Relaxed structures from a DFT study of these cases:
- a Si vacancy with added 2 H near the interface of SiO2 on Si(001) (model 2)
- a Si vacancy near the interface of SiO2 on Si(001) (model 2)

They can include metastable forms and reference structures, such as a clean host or a free molecule. Learned potentials proposed many of the starting structures, and made any amorphous part.

A periodic cell (H8O84Si166, charge -1, net moment 1 μB), relaxed in r2SCAN:
258
Lattice="12.1738 0 0 0 12.1738 0 0.0833 -0.0539 29.9199" pbc="T T T"
H 12.086 8.186 0.062
Si 9.039 6.951 0.214
Si 7.007 10.752 0.554
Si 4.08 5.253 0.669
O 7.826 7.939 0.668
Si 0.907 0.419 0.828
O 8.57 5.573 0.922
H 3.495 1.239 1.114
Si 10.034 3.018 1.102
O 3.831 6.803 1.062
Si 11.132 7.762 1.103
O 2.016 11.43 1.145
Si 4.881 1.762 1.226
Si 12.17 4.105 1.231
Si 10.884 11.652 1.271
O 2.957 9.111 1.884
Si 7.291 8.846 1.953
Si 6.117 0.058 2.227
Si 8.705 4.599 2.24
Si 1.105 2.343 2.312
Si 4.709 3.765 2.372
Si 3.511 7.661 2.42
Si 9.891 1.16 2.492
Si 12.027 6.078 2.475
Si 10.963 9.663 2.478
Si 2.482 10.573 2.463
Si 6.708 4.282 3.539
Si 5.557 8.012 3.514
Si 7.898 0.671 3.65
Si 9 9.199 3.636
Si 4.318 11.509 3.628
Si 2.93 3.017 3.689
Si 1.768 6.692 3.716
Si 10.239 5.471 3.828
Si 0.606 10.237 3.841
Si 11.614 1.825 3.89
Si 6.094 6.135 4.898
Si 3.645 1.179 4.989
Si 7.273 2.491 5
Si 4.906 9.726 5.027
Si 8.459 11.004 5.036
Si 2.361 4.852 5.06
Si 9.61 7.36 5.057
Si 0.015 12.12 5.149
Si 10.932 3.67 5.171
Si 1.192 8.447 5.184
Si 4.258 5.496 6.32
Si 1.862 0.585 6.437
Si 5.452 1.846 6.369
Si 9.071 3.05 6.442
Si 7.819 6.71 6.41
Si 3.072 9.116 6.423
Si 6.667 10.373 6.424
Si 10.298 11.561 6.43
Si 0.583 4.288 6.496
Si 11.471 7.903 6.45
Si 4.843 3.679 7.734
Si 6.059 0.028 7.761
Si 9.689 1.218 7.791
Si 1.213 2.423 7.79
Si 8.456 4.887 7.787
Si 12.112 6.104 7.834
Si 3.644 7.286 7.76
Si 7.236 8.532 7.778
Si 10.906 9.742 7.798
Si 2.457 10.946 7.798
Si 7.863 0.62 9.147
Si 11.542 1.808 9.135
Si 3.032 3.063 9.138
Si 1.803 6.73 9.14
Si 9.064 9.13 9.125
Si 0.593 10.354 9.127
Si 6.639 4.271 9.153
Si 10.282 5.476 9.165
Si 5.424 7.922 9.157
Si 4.264 11.602 9.16
Si 12.165 -0.012 10.517
Si 3.637 1.244 10.531
Si 7.194 2.42 10.52
Si 10.901 3.626 10.492
Si 2.409 4.897 10.488
Si 6.041 6.106 10.521
Si 9.685 7.333 10.496
Si 1.204 8.556 10.519
Si 4.841 9.769 10.512
Si 8.483 10.956 10.484
Si 9.055 2.979 11.82
Si 0.572 4.27 11.815
Si 11.512 7.965 11.844
Si 10.325 11.51 11.847
Si 1.824 0.602 11.89
Si 4.22 5.492 11.89
Si 7.872 6.746 11.867
Si 3.016 9.202 11.898
Si 6.667 10.396 11.859
Si 5.378 1.895 11.984
Si 8.422 4.83 13.112
Si 12.099 6.113 13.127
Si 9.638 1.121 13.174
Si 1.206 2.459 13.169
Si 3.675 7.363 13.196
Si 7.35 8.628 13.233
Si 5.982 -0.009 13.265
Si 10.977 9.753 13.308
Si 2.412 10.982 13.349
Si 4.699 3.729 13.397
Si 11.518 1.776 14.38
Si 10.245 5.419 14.424
Si 1.731 6.883 14.407
Si 5.54 7.975 14.543
Si 7.828 0.522 14.585
Si 6.68 4.306 14.6
Si 9.162 9.181 14.699
Si 2.764 3.182 14.782
Si 0.584 10.408 14.758
Si 4.241 11.546 14.752
H 2.031 5.675 15.23
Si 10.937 3.572 15.705
H 3.901 5.518 15.838
Si 9.521 7.129 15.844
Si 7.374 2.435 15.857
Si 6.489 6.28 15.901
Si 12.132 0.19 15.981
Si 3.611 1.311 15.958
Si 1.186 8.483 16.027
Si 4.883 9.629 16.106
Si 8.498 11.001 16.133
Si 0.836 4.268 16.51
O 8.007 6.717 16.484
O 0.367 5.766 17.1
Si 4.423 6.185 17.07
Si 11.66 7.154 17.059
Si 10.096 0.297 17.206
Si 5.53 1.977 17.19
Si 9.342 2.604 17.156
Si 3.265 8.296 17.289
Si 1.784 0.866 17.352
Si 6.776 9.986 17.526
O 5.339 3.365 18.028
H 2.094 11.886 18.231
O 5.922 0.867 18.313
Si 1.507 3.028 18.362
O 9.131 3.38 18.615
Si 4.296 4.442 18.626
O 11.375 7.493 18.635
O 10.431 9.976 18.745
O 2.907 3.662 18.938
O 3.036 8.536 18.912
Si 6.002 11.594 19.011
Si 10.617 11.518 19.245
Si 7.323 8.435 19.346
O 8.895 7.968 19.427
Si 10.418 8.516 19.429
O 6.346 7.121 19.498
O 0.46 3.142 19.614
O 4.534 11.243 19.616
O 12.137 11.728 19.81
O 4.893 4.958 20.043
Si 8.954 3.14 20.206
O 6.997 11.667 20.293
O 8.058 1.827 20.45
Si 2.981 8.307 20.514
O 9.629 11.835 20.502
Si 5.44 6.358 20.626
H 7.058 9.22 20.571
O 2.397 0.018 20.787
O 10.381 2.848 20.891
O 11.095 8.737 20.878
Si 8.211 0.302 20.965
O 8.259 4.394 20.967
O 4.154 7.283 20.992
O 1.502 7.82 20.959
Si 3.682 11.222 20.98
Si 0.814 -0.006 21.12
Si 11.978 2.859 21.054
O 3.209 9.71 21.27
O 0.33 1.444 21.616
Si 0.067 7.946 21.702
O 11.648 6.456 21.85
O 6.354 5.949 21.909
O 0.164 3.949 22.176
O 4.586 11.68 22.233
Si 7.361 4.727 22.284
O 0.626 11.121 22.313
H 8.126 0.22 22.425
O 6.591 3.364 22.728
Si 12.002 5.323 22.929
O 0.17 8.713 23.132
Si 12.225 10.277 23.542
O 8.257 5.174 23.564
O 4.953 1.561 23.744
O 1.136 5.818 23.72
Si 4.6 -0.008 23.767
O 10.695 10.757 23.787
O 10.822 5.246 24.013
Si 6.106 2.621 24.085
O 3.141 11.911 24.417
Si 9.425 4.759 24.614
O 5.705 11.399 24.646
O 9.544 3.148 24.747
O 7.317 1.833 24.833
O 8.197 10.624 24.77
O 5.597 6.35 24.948
O 0.946 10.539 24.874
O 3.226 5.216 24.998
O 6.304 8.876 24.953
Si 9.714 11.083 25.03
O 5.483 3.741 25.058
Si 1.643 5.411 25.184
O 9.649 0.521 25.259
Si 6.72 10.384 25.358
Si 8.815 1.898 25.459
Si 4.733 5.09 25.485
Si 2.375 10.993 25.497
O 0.965 3.983 25.597
Si 6.03 7.596 25.88
O 3.284 9.71 25.884
O 9.186 5.451 26.064
O 1.28 6.621 26.205
O 10.295 10.16 26.22
O 2.905 2.488 26.56
O 7.363 7.24 26.72
O 0.444 1.564 26.813
Si 1.363 2.924 26.767
O 4.834 7.904 26.923
O 2.148 11.773 26.892
O 8.736 2.227 27.035
O 6.671 10.528 26.989
O 4.719 5.149 27.102
H 3.605 2.648 27.204
Si 8.264 6.018 27.273
Si 3.715 9.001 27.286
O 12.01 8.506 27.496
Si 1.081 7.433 27.597
Si 11.115 9.876 27.573
Si 0.889 0.241 27.674
O 7.288 4.809 27.758
O 11.993 11.216 27.835
O 2.415 8.3 27.94
O 5.415 2.915 28.085
O 1.108 3.708 28.141
Si 5.752 4.508 28.153
O 5.501 0.295 28.26
O 4.409 10.057 28.31
Si 5.829 10.867 28.365
O 9.259 0.152 28.502
O 9.131 6.59 28.52
Si 8.853 1.721 28.551
O 0.898 6.285 28.74
O 9.993 9.794 28.762
Si 5.843 1.672 29.053
O 1.246 0.751 29.172
O 7.436 1.826 29.315
Si 1.283 4.791 29.308
O 9.86 2.65 29.405
O 5.462 5.139 29.602
Si 9.374 11.095 29.595
O 2.859 4.724 29.743

A periodic cell (H8O84Si166, charge -2), relaxed in r2SCAN:
258
Lattice="12.1738 0 0 0 12.1738 0 0.0833 -0.0539 29.9199" pbc="T T T"
H 12.107 8.178 0.052
Si 9.063 6.945 0.207
Si 7.019 10.741 0.544
Si 4.098 5.242 0.671
O 7.843 7.925 0.66
Si 0.927 0.404 0.819
O 8.604 5.56 0.907
H 3.523 1.231 1.097
Si 10.053 3.005 1.092
O 3.846 6.793 1.054
Si 11.156 7.751 1.095
O 2.034 11.413 1.133
Si 4.908 1.757 1.221
Si 0.017 4.093 1.228
Si 10.901 11.639 1.258
Si 7.309 8.832 1.947
O 2.979 9.097 1.874
Si 6.137 0.047 2.218
Si 8.727 4.589 2.229
Si 1.129 2.329 2.302
Si 4.73 3.755 2.373
Si 3.531 7.648 2.416
Si 9.913 1.146 2.482
Si 12.05 6.066 2.469
Si 10.983 9.652 2.469
Si 2.503 10.559 2.453
Si 6.736 4.274 3.532
Si 5.578 7.996 3.507
Si 7.923 0.656 3.64
Si 9.021 9.182 3.624
Si 4.338 11.493 3.617
Si 2.952 2.999 3.688
Si 1.791 6.676 3.711
Si 10.263 5.455 3.819
Si 0.629 10.219 3.831
Si 11.639 1.807 3.878
Si 6.122 6.123 4.899
Si 3.672 1.159 4.986
Si 7.304 2.478 4.988
Si 9.634 7.344 5.048
Si 4.928 9.712 5.017
Si 8.482 10.988 5.024
Si 2.386 4.835 5.057
Si 0.042 12.102 5.137
Si 10.965 3.654 5.16
Si 1.214 8.429 5.177
Si 4.285 5.473 6.317
Si 1.887 0.556 6.43
Si 5.486 1.827 6.357
Si 9.106 3.03 6.429
Si 7.85 6.7 6.408
Si 11.495 7.878 6.443
Si 3.097 9.091 6.414
Si 6.691 10.358 6.41
Si 10.328 11.533 6.414
Si 0.612 4.265 6.492
Si 4.875 3.651 7.728
Si 6.087 0.011 7.751
Si 9.731 1.19 7.772
Si 1.247 2.395 7.782
Si 8.497 4.869 7.77
Si 12.142 6.082 7.829
Si 3.671 7.265 7.755
Si 7.268 8.529 7.772
Si 10.935 9.718 7.789
Si 2.479 10.916 7.792
Si 7.912 0.586 9.128
Si 11.579 1.773 9.128
Si 3.063 3.031 9.135
Si 6.685 4.246 9.132
Si 1.832 6.702 9.139
Si 5.457 7.911 9.14
Si 9.1 9.113 9.127
Si 0.618 10.314 9.13
Si 4.288 11.576 9.14
Si 10.315 5.454 9.16
Si 3.66 1.203 10.526
Si 7.265 2.391 10.488
Si 10.946 3.597 10.476
Si 2.442 4.864 10.483
Si 6.086 6.09 10.484
Si 9.733 7.315 10.493
Si 1.229 8.521 10.531
Si 4.853 9.748 10.499
Si 8.527 10.941 10.497
Si 12.202 12.125 10.515
Si 9.109 2.962 11.816
Si 0.602 4.226 11.81
Si 4.279 5.466 11.843
Si 7.907 6.727 11.841
Si 6.686 10.37 11.836
Si 1.843 0.564 11.903
Si 5.457 1.836 11.92
Si 11.555 7.903 11.876
Si 3.05 9.151 11.906
Si 10.372 11.496 11.874
Si 8.485 4.828 13.097
Si 9.721 1.136 13.21
Si 1.306 2.45 13.182
Si 12.187 6.061 13.161
Si 3.664 7.296 13.177
Si 7.351 8.601 13.208
Si 4.799 3.659 13.276
Si 11.016 9.715 13.321
Si 6.02 12.13 13.255
Si 2.432 10.926 13.361
Si 11.609 1.812 14.441
Si 10.282 5.433 14.432
Si 6.715 4.285 14.537
Si 1.895 6.49 14.471
Si 5.529 7.939 14.498
Si 7.865 0.517 14.578
Si 2.936 3.272 14.665
Si 9.153 9.175 14.669
Si 0.625 10.297 14.802
Si 4.265 11.518 14.754
Si 7.348 2.429 15.833
Si 10.884 3.592 15.768
H 3.752 5.545 15.828
Si 6.454 6.245 15.85
Si 9.474 7.142 15.832
Si 3.617 1.345 15.855
Si 1.22 8.227 15.907
Si 12.152 0.148 16.005
H 1.421 5.121 16.044
Si 4.87 9.578 16.077
Si 8.496 10.982 16.134
O 7.963 6.699 16.448
Si 0.414 4.546 17.001
Si 4.402 6.155 17.044
Si 5.49 1.965 17.142
Si 11.504 7.322 17.115
Si 10.097 0.274 17.232
Si 9.284 2.581 17.157
Si 1.803 0.953 17.297
Si 3.242 8.248 17.259
Si 6.753 9.956 17.51
O 11.921 5.869 17.767
O 5.284 3.311 18.047
O 5.956 0.839 18.225
H 2.139 12.027 18.24
Si 1.447 3.051 18.429
O 11.344 8.294 18.415
O 9.089 3.373 18.622
Si 4.27 4.432 18.612
O 3.019 8.557 18.88
O 2.857 3.708 18.954
Si 6.014 11.601 18.983
Si 7.316 8.396 19.306
O 9.799 10.206 19.28
O 8.868 7.828 19.36
Si 10.453 11.682 19.402
O 6.288 7.13 19.501
Si 10.242 8.683 19.503
O 4.537 11.327 19.622
O 0.514 2.939 19.773
O 12.028 11.654 19.862
O 4.879 4.946 20.036
Si 8.895 3.23 20.219
O 7.057 11.731 20.232
O 7.868 2.024 20.529
Si 2.949 8.329 20.473
H 7.134 9.208 20.534
Si 5.385 6.359 20.617
O 9.643 0.151 20.662
O 2.32 0.016 20.787
O 10.321 2.926 20.917
O 1.455 7.88 20.919
O 10.989 8.629 20.93
Si 8.098 0.501 21.012
O 8.25 4.523 20.972
O 4.083 7.27 20.974
Si 3.645 11.256 20.954
Si 0.74 12.101 21.149
Si 11.905 2.76 21.155
O 3.222 9.727 21.23
O 0.155 1.311 21.74
Si 12.206 7.888 21.683
O 11.719 6.354 21.792
O 6.286 5.982 21.927
O 4.538 11.723 22.218
O 0.13 3.832 22.29
Si 7.334 4.792 22.29
O 0.652 10.991 22.301
H 7.899 0.354 22.459
O 6.591 3.414 22.75
Si 12.01 5.268 22.934
O 0.119 8.617 23.145
Si 12.221 10.189 23.54
O 8.235 5.23 23.578
O 1.145 5.775 23.717
Si 4.586 0.008 23.754
O 4.958 1.574 23.752
O 10.706 10.721 23.783
O 10.811 5.287 24.007
Si 6.112 2.638 24.087
O 3.133 11.915 24.421
Si 9.416 4.786 24.598
O 5.698 11.393 24.612
O 9.536 3.17 24.714
O 7.322 1.842 24.833
O 8.197 10.636 24.761
O 6.313 8.876 24.947
O 0.959 10.466 24.864
O 3.232 5.209 25.016
O 5.601 6.35 24.955
Si 9.721 11.085 25.012
O 5.487 3.738 25.084
O 9.663 0.529 25.215
Si 1.646 5.394 25.186
Si 6.716 10.391 25.338
Si 8.831 1.907 25.431
Si 4.741 5.091 25.498
Si 2.376 10.966 25.479
O 0.974 3.967 25.608
Si 6.042 7.599 25.879
O 3.311 9.702 25.87
O 9.196 5.452 26.065
O 1.276 6.613 26.195
O 10.293 10.172 26.218
O 2.911 2.451 26.577
O 7.376 7.243 26.718
O 0.449 1.549 26.814
Si 1.373 2.906 26.775
O 4.852 7.907 26.93
O 2.137 11.739 26.877
O 8.781 2.223 27.013
O 6.662 10.539 26.969
O 4.727 5.158 27.115
H 3.621 2.657 27.194
Si 8.276 6.02 27.27
Si 3.725 9 27.279
O 12.01 8.498 27.486
Si 1.085 7.427 27.586
Si 11.114 9.868 27.566
Si 0.895 0.222 27.669
O 7.3 4.811 27.756
O 11.992 11.205 27.84
O 2.418 8.299 27.92
O 5.425 2.916 28.079
O 1.121 3.692 28.146
Si 5.765 4.508 28.155
O 5.505 0.296 28.257
O 4.41 10.06 28.306
Si 5.832 10.868 28.356
O 9.272 0.143 28.489
Si 8.878 1.715 28.53
O 9.15 6.591 28.512
O 0.917 6.276 28.73
O 9.992 9.78 28.753
Si 5.859 1.673 29.045
O 1.267 0.733 29.162
O 7.455 1.827 29.283
Si 1.302 4.783 29.307
O 9.882 2.639 29.393
O 5.484 5.129 29.609
Si 9.382 11.088 29.586
O 2.881 4.715 29.735

A periodic cell (H8O84Si166, charge -2), relaxed in r2SCAN:
258
Lattice="12.1738 0 0 0 12.1738 0 0.0833 -0.0539 29.9199" pbc="T T T"
H 12.109 8.178 0.052
Si 9.062 6.943 0.205
Si 7.02 10.741 0.543
Si 4.098 5.243 0.668
O 7.844 7.924 0.658
Si 0.928 0.404 0.819
O 8.602 5.563 0.914
H 3.521 1.231 1.104
Si 10.053 3.003 1.095
O 3.852 6.795 1.054
Si 11.156 7.751 1.093
O 2.037 11.415 1.138
Si 4.906 1.756 1.22
Si 0.016 4.093 1.227
Si 10.902 11.637 1.26
Si 7.309 8.833 1.943
O 2.98 9.097 1.878
Si 6.137 0.048 2.215
Si 8.727 4.587 2.231
Si 1.129 2.329 2.3
Si 4.731 3.756 2.37
Si 3.533 7.647 2.416
Si 9.913 1.144 2.483
Si 12.05 6.066 2.467
Si 10.985 9.65 2.469
Si 2.505 10.56 2.456
Si 6.734 4.273 3.535
Si 5.58 7.997 3.509
Si 7.921 0.658 3.639
Si 9.022 9.184 3.624
Si 4.342 11.493 3.619
Si 2.952 3.003 3.684
Si 1.792 6.676 3.71
Si 10.265 5.455 3.821
Si 0.629 10.22 3.832
Si 11.64 1.808 3.877
Si 6.124 6.123 4.904
Si 3.673 1.163 4.983
Si 7.303 2.478 4.993
Si 9.631 7.344 5.048
Si 4.931 9.713 5.022
Si 8.482 10.99 5.023
Si 2.387 4.837 5.056
Si 0.041 12.105 5.136
Si 10.967 3.653 5.161
Si 1.216 8.43 5.176
Si 4.286 5.476 6.319
Si 1.888 0.563 6.426
Si 5.483 1.832 6.357
Si 9.107 3.032 6.43
Si 7.851 6.7 6.413
Si 11.494 7.882 6.437
Si 3.097 9.095 6.414
Si 6.695 10.36 6.415
Si 10.324 11.54 6.41
Si 0.613 4.268 6.491
Si 4.877 3.656 7.731
Si 6.091 0.017 7.75
Si 9.729 1.195 7.774
Si 1.249 2.4 7.783
Si 8.498 4.869 7.775
Si 12.141 6.086 7.825
Si 3.673 7.27 7.755
Si 7.27 8.528 7.777
Si 10.931 9.725 7.78
Si 2.481 10.925 7.787
Si 7.91 0.596 9.132
Si 11.58 1.777 9.127
Si 3.064 3.036 9.136
Si 6.687 4.247 9.138
Si 1.831 6.708 9.135
Si 5.457 7.912 9.145
Si 9.102 9.121 9.128
Si 0.611 10.331 9.115
Si 4.288 11.589 9.138
Si 10.321 5.455 9.165
Si 3.664 1.21 10.532
Si 7.262 2.395 10.501
Si 10.951 3.596 10.482
Si 2.443 4.872 10.481
Si 6.089 6.09 10.491
Si 9.722 7.317 10.49
Si 1.223 8.539 10.507
Si 4.867 9.765 10.491
Si 8.526 10.949 10.497
Si 0.03 12.134 10.515
Si 9.111 2.969 11.822
Si 0.612 4.224 11.815
Si 4.276 5.467 11.849
Si 6.692 10.377 11.843
Si 1.844 0.577 11.907
Si 5.45 1.847 11.937
Si 7.907 6.735 11.852
Si 11.542 7.935 11.85
Si 3.043 9.194 11.863
Si 10.372 11.509 11.871
Si 8.48 4.83 13.103
Si 12.15 6.075 13.119
Si 3.72 7.357 13.123
Si 9.723 1.143 13.215
Si 1.326 2.456 13.205
Si 7.346 8.607 13.219
Si 4.809 3.675 13.306
Si 11.001 9.726 13.319
Si 6.019 12.134 13.264
Si 2.436 10.937 13.36
Si 11.621 1.803 14.444
Si 10.28 5.441 14.432
Si 1.873 6.675 14.355
Si 5.541 7.91 14.52
Si 7.867 0.521 14.586
Si 6.717 4.318 14.559
Si 2.973 3.222 14.717
H 2.372 5.289 14.749
Si 9.149 9.177 14.676
Si 0.621 10.287 14.792
Si 4.276 11.481 14.765
Si 7.357 2.444 15.825
Si 10.909 3.6 15.757
Si 9.458 7.142 15.845
Si 3.645 1.294 15.888
Si 6.412 6.234 15.907
Si 12.159 0.134 16.008
Si 1.231 8.241 15.98
Si 4.871 9.531 16.094
Si 8.488 10.983 16.144
H 1.474 5.149 16.25
O 7.967 6.687 16.465
Si 4.294 6.043 16.837
Si 9.299 2.592 17.148
Si 0.396 4.552 17.055
Si 11.483 7.314 17.132
Si 10.1 0.275 17.233
Si 5.517 1.968 17.158
Si 1.808 0.93 17.309
Si 3.298 8.133 17.276
Si 6.753 9.937 17.524
O 11.844 5.854 17.802
O 5.294 3.3 18.061
O 6.013 0.834 18.219
H 2.12 12 18.254
Si 1.452 3.034 18.444
O 11.362 8.312 18.415
Si 4.258 4.46 18.53
O 9.111 3.378 18.615
O 2.863 3.697 18.924
O 2.998 8.506 18.875
Si 6.023 11.6 18.986
Si 7.345 8.398 19.326
O 9.809 10.211 19.281
O 8.898 7.825 19.363
Si 10.456 11.689 19.409
Si 10.259 8.692 19.509
O 6.329 7.145 19.555
O 4.534 11.363 19.613
O 0.533 2.895 19.794
O 12.03 11.666 19.872
O 4.85 4.974 19.971
Si 8.902 3.228 20.21
O 7.053 11.725 20.248
O 7.873 2.021 20.503
Si 2.953 8.313 20.472
H 7.197 9.233 20.543
Si 5.376 6.352 20.602
O 9.642 0.149 20.67
O 2.318 0.027 20.801
O 10.326 2.916 20.913
O 1.465 7.867 20.946
O 11.009 8.643 20.934
Si 3.643 11.261 20.944
Si 8.096 0.505 21.011
O 8.256 4.514 20.972
O 4.094 7.277 20.995
Si 11.906 2.744 21.168
O 3.217 9.731 21.198
Si 0.739 12.101 21.165
Si 12.211 7.886 21.694
O 0.144 1.3 21.775
O 11.706 6.355 21.796
O 6.249 5.927 21.924
O 4.535 11.709 22.218
O 0.128 3.83 22.291
Si 7.324 4.769 22.281
O 0.656 10.977 22.306
H 7.899 0.381 22.461
O 6.612 3.375 22.748
Si 11.999 5.265 22.932
O 0.113 8.609 23.162
Si 12.218 10.182 23.546
O 8.219 5.221 23.574
O 1.133 5.773 23.72
Si 4.58 -0.004 23.751
O 4.951 1.562 23.756
O 10.704 10.72 23.787
O 10.8 5.277 24.004
Si 6.111 2.621 24.086
O 3.127 11.905 24.42
Si 9.402 4.779 24.591
O 5.691 11.385 24.616
O 9.519 3.163 24.711
O 8.194 10.633 24.763
O 7.309 1.825 24.854
O 0.951 10.461 24.873
O 3.228 5.206 25.011
O 5.599 6.348 24.956
O 6.311 8.871 24.952
Si 9.717 11.082 25.013
O 5.484 3.734 25.07
O 9.659 0.525 25.223
Si 1.643 5.392 25.184
Si 6.713 10.387 25.339
Si 8.823 1.901 25.435
Si 4.738 5.086 25.488
Si 2.372 10.96 25.481
O 0.973 3.964 25.612
Si 6.038 7.594 25.882
O 3.307 9.696 25.874
O 9.188 5.447 26.06
O 1.277 6.609 26.197
O 10.288 10.169 26.221
O 2.907 2.436 26.579
O 7.371 7.24 26.724
O 0.446 1.545 26.816
Si 1.372 2.901 26.775
O 4.848 7.9 26.934
O 2.136 11.735 26.879
O 8.783 2.224 27.017
O 6.662 10.535 26.972
O 4.723 5.147 27.106
H 3.623 2.662 27.184
Si 8.272 6.014 27.267
Si 3.722 8.994 27.281
O 12.008 8.494 27.488
Si 1.083 7.423 27.586
Si 11.113 9.865 27.565
Si 0.894 0.218 27.669
O 7.297 4.804 27.755
O 11.991 11.201 27.844
O 2.415 8.295 27.926
O 5.423 2.911 28.078
O 1.126 3.686 28.149
Si 5.762 4.503 28.148
O 5.501 0.29 28.261
O 4.409 10.053 28.31
Si 5.83 10.862 28.355
O 9.275 0.143 28.493
Si 8.876 1.714 28.532
O 9.147 6.582 28.512
O 0.912 6.273 28.731
O 9.992 9.777 28.757
Si 5.857 1.669 29.044
O 1.266 0.729 29.163
O 7.453 1.821 29.285
Si 1.3 4.781 29.306
O 9.876 2.64 29.398
O 5.48 5.127 29.602
Si 9.384 11.086 29.587
O 2.877 4.717 29.741
